Simulation summary

Bi at a Σ = 13 (510)[001] symmetric tilt GB in body-centred cubic Mo, one solute per 0.76 nm² of boundary area | r2SCAN meta-GGA (remark: this method missed its lab check) | solute segregation energy to the lowest-energy site from a substitutional site in bulk Mo (negative if bound) -1.93 eV